HSE06 on r²SCAN geometries run on amorphous In-Ga-Zn oxide (In:Ga:Zn = 4:1:1), O atom (bonded to 2 In and 1 Ga; to 3 In and 1 Ga without the defect; 3.19 Å from the defect) at interstitial H (charge -1; as H on metal; nearest metals In at 1.8 Å, In at 2.5 Å, In at 2.9 Å, Zn at 3.3 Å and Zn at 3.5 Å) (remark: such values missed their lab check; a learned potential made the glass; usually not the lowest form at this charge; includes a lasting rearrangement of the glass) finished: quadrupole coupling C_Q of ¹⁷O = 3.92 MHz
LAK on r²SCAN geometries run on underdense amorphous InGaZnO4 of density 5.24 g/cm³, O atom (bonded to 1 In, 1 Ga and 1 Zn; 3.58 Å from the defect) at an O vacancy (charge 0; the missing O was bonded to 1 Ga and 2 Zn; nearest metals Ga at 1.4 Å, Zn at 1.6 Å, Zn at 2.4 Å, Zn at 3.2 Å and In at 3.5 Å) (remark: such values missed their lab check; a learned potential made the glass) finished: quadrupole coupling C_Q of ¹⁷O = 4.81 MHz
DFT (r2SCAN) run on amorphous In-Zn-O with In:Zn = 1:3, O atom (bonded to 1 In and 4 Zn; to 1 In and 3 Zn without the defect; 3.57 Å from the defect) at an O vacancy holding two H (charge +2; as one H on metal and a hydroxyl; the missing O was bonded to 2 In and 2 Zn; nearest metals Zn at 1.8 Å, Zn at 2.3 Å, In at 2.5 Å, In at 2.6 Å and Zn at 2.8 Å) (remark: such values missed their lab check; a learned potential made the glass) finished: quadrupole coupling C_Q of ¹⁷O = 1.41 MHz, field-gradient asymmetry η = 0.86
HSE06 on r²SCAN geometries run on amorphous In-Zn-O with In:Zn = 2:1, O atom (bonded to 2 In and 1 Zn; 2.47 Å from the defect) at interstitial H (charge -1; as H on metal; nearest metals Zn at 1.7 Å, In at 1.8 Å, Zn at 3.0 Å, In at 3.2 Å and In at 3.3 Å) (remark: such values missed their lab check; a learned potential made the glass; usually not the lowest form at this charge) finished: quadrupole coupling C_Q of ¹⁷O = 3.60 MHz